Calculated properties

Within r²SCAN+rVV10, RbZnSbCl6 (P312) is found to have an enthalpy of formation of -1.44 eV atom⁻¹.